1. amorphous InGaZnO4 (cooled at 270 K/ps), O atom (neighbours Ga at 1.89 Å (which has 4 O), In at 2.08 Å (3 O), In at 2.17 Å (5 O); 3.21 Å from the defect) at an O vacancy holding one H (charge 0; as H on metal; the missing O was bonded to 2 In, 1 Ga and 1 Zn; nearest metals Ga at 1.8 Å, Zn at 2.0 Å, In at 2.3 Å, In at 3.6 Å and In at 3.7 Å): HSE06 on r2SCAN geometries (remark: a learned potential made the glass; this form is never the stable one in HSE06) s-like net spin within the atom's PAW radius 0.008 electrons, p component of the local spin magnetization in the PAW sphere 0.063 electrons
2. SiO2-covered 4H-SiC(1-100), Si atom (bonded to 4 O at 1.59 to 1.65 Å; 3.3 Å from the defect's centre; 2.0 Å into the amorphous SiO2 from the interface) at a Si dangling bond (backed by three C) (charge 0; spin moment 1 μB; 0.4 Å into the 4H-SiC from the interface) in a stack: hybrid DFT (HSE06) (remark: one small model of the interface) IAO partial charge on Si in the ground state 1.77 e
3. cyclo[CH2CHCHCH2CHCHCHCH]_ad + O_ad → cyclo[CH2CHCHCHCHCHCHCH]_ad + OH_ad on the (100) surface of Rh: r2SCAN+rVV10//rev-vdW-DF2 (remark: the same calculation in rev-vdW-DF2 missed its lab check) activation barrier with respect to the separately adsorbed reactants 1.19 eV
4. product complex of the gas-phase reaction Hf(CH3)2Cp2 + SiH(NH2)3 → HfH(CH3)2Cp + Si(NH2)3(cyclo[CHCHCHCHCH]), singlet; second reactant: a molecular model of a hydride on nitride; surface modeled: silicon nitride: PBE0-D3(BJ)//ωB97X-D3(BJ) (remark: not checked against measurements) enthalpy change from the free reactants at 298 K 75.3 kJ mol⁻¹